Computed values

VAl$_4$MgO$_8$ (R3m, rhombohedral)
functional: r2SCAN+U
occupation n_3p per Al atom: 0.7
occupied Al 3p band center relative to the valence band maximum: -7.37 eV
occupation n_3d per V atom: 3.6
occupied V 3d band center relative to the valence band maximum: -1.03 eV
occupation n_2p per O atom: 5.2
occupied O 2p band center relative to the valence band maximum: -6.15 eV

CrAs$_2$ (C2/m, monoclinic)
functional: r²SCAN
occupation n_3d per Cr atom: 5.1
mean energy of the filled chromium 3d states measured from the Fermi level: -2.11 eV
occupation n_4s per As atom: 1.7
mean energy of the filled arsenic 4s states measured from the Fermi level: -11.06 eV
occupation n_4p per As atom: 3.4
mean energy of the filled arsenic 4p states measured from the Fermi level: -3.66 eV

Ag$_2$Sr$_2$Ge (C2/c, monoclinic)
functional: r²SCAN
occupation n_4d per Ag atom: 9.9
mean energy of the filled silver 4d states measured from the Fermi level: -5.29 eV
occupation n_4s per Ge atom: 1.7
mean energy of the filled germanium 4s states measured from the Fermi level: -8.25 eV
occupation n_4p per Ge atom: 4.0
mean energy of the filled germanium 4p states measured from the Fermi level: -2.01 eV

ScAcO$_2$S (P4mm, tetragonal)
functional: r²SCAN
occupation n_3d per Sc atom: 1.2
occupied Sc 3d band center relative to the valence band maximum: -2.37 eV
occupation n_6d per Ac atom: 1.3
occupied Ac 6d band center relative to the valence band maximum: -2.40 eV
occupation n_5f per Ac atom: 0.5
occupied Ac 5f band center relative to the valence band maximum: -1.88 eV

MgLa$_6$Ge$_2$S$_{14}$ (P3, trigonal)
functional: r²SCAN
occupation n_5d per La atom: 1.7
occupation n_4f per La atom: 0.2
occupied La 4f band center relative to the valence band maximum: -1.38 eV
occupation n_4s per Ge atom: 1.2
occupied Ge 4s band center relative to the valence band maximum: -9.97 eV
occupation n_4p per Ge atom: 2.2

Fe$_4$La$_{11}$Ge$_6$ (C2/m, monoclinic)
functional: r²SCAN
occupation n_4s per Ge atom: 1.4
mean energy of the filled germanium 4s states measured from the Fermi level: -7.90 eV
occupation n_4p per Ge atom: 3.1
mean energy of the filled germanium 4p states measured from the Fermi level: -1.65 eV

Ga9As8N (P1)
functional: r²SCAN
occupation n_4s per Ga atom: 1.0
occupied Ga 4s band center relative to the valence band maximum: -7.12 eV
occupation n_4p per Ga atom: 1.7
occupied Ga 4p band center relative to the valence band maximum: -4.23 eV
occupation n_4s per As atom: 1.4
occupied As 4s band center relative to the valence band maximum: -11.06 eV

CoFe (C2/m, monoclinic)
functional: r²SCAN
occupation n_3d per Fe atom: 6.7
mean energy of the filled iron 3d states measured from the Fermi level: -3.07 eV
occupation n_3d per Co atom: 7.7
mean energy of the filled cobalt 3d states measured from the Fermi level: -3.03 eV

AuDyGe (P6$_3$mc, hexagonal)
functional: r²SCAN
occupation n_5d per Dy atom: 2.2
mean energy of the filled dysprosium 5d states measured from the Fermi level: -3.71 eV
occupation n_5d per Au atom: 9.5
mean energy of the filled gold 5d states measured from the Fermi level: -6.02 eV
occupation n_4s per Ge atom: 1.4
mean energy of the filled germanium 4s states measured from the Fermi level: -9.64 eV

CaRu2SiAs (I4mm)
functional: r²SCAN
occupation n_4d per Ru atom: 7.6
mean energy of the filled ruthenium 4d states measured from the Fermi level: -2.45 eV
occupation n_3p per Si atom: 2.8
mean energy of the filled silicon 3p states measured from the Fermi level: -3.62 eV
occupation n_4s per As atom: 1.6
mean energy of the filled arsenic 4s states measured from the Fermi level: -12.12 eV

Ag$_3$BaTe$_3$ (P6$_3$/m, hexagonal)
functional: r2SCAN+rVV10
occupation n_4d per Ag atom: 9.9
mean energy of the filled silver 4d states measured from the Fermi level: -4.31 eV
occupation n_5p per Ba atom: 6.0
mean energy of the filled barium 5p states measured from the Fermi level: -13.30 eV
occupation n_5s per Te atom: 1.9
mean energy of the filled tellurium 5s states measured from the Fermi level: -10.87 eV

Cr$_3$Se$_2$S$_2$ (C2/m, monoclinic)
functional: r²SCAN
occupation n_3d per Cr atom: 4.7
mean energy of the filled chromium 3d states measured from the Fermi level: -2.88 eV
occupation n_4p per Se atom: 4.6
mean energy of the filled selenium 4p states measured from the Fermi level: -3.77 eV
occupation n_3p per S atom: 4.8
mean energy of the filled sulfur 3p states measured from the Fermi level: -4.47 eV